Computed values

Compound  Symmetry  Method  Remark  Volume [Å³/atom]
Au5Ag  P-6m2  vdW-DF-cx  -  17.1
monoclinic CsK2Ag3C6  C2/m  PBEsol  doubtful: it relaxed to a cell whose proportions differ from the given one's by over 8%  25.8
trigonal LaZrSbO6  P312  vdW-DF-cx  -  14.7
MgGa2SnN4  I-42m  PBEsol  -  12.6
IrPt3  Pmmm  PBEsol  -  14.8
La2GaNiB2N2  P-4m2  LDA  -  13.0
Hg7S6Se  R3m  PET-OMAD-S+D3(BJ) (machine-learned potential)  -  25.0
Mg2VO3  C2/m  r2SCAN  -  9.5
tetragonal NbPt2Ni  I-4m2  PET-OMat-S (machine-learned potential)  -  14.9
monoclinic AuBi3O6  P2/m  PBEsol  -  15.3
hexagonal Sc3RuAl3Sn2  P-62m  PBEsol  -  19.1
Ti2PdAl3  R-3m  EAM (force field)  doubtful: it relaxed to a cell whose proportions differ from the given one's by over 8%  17.0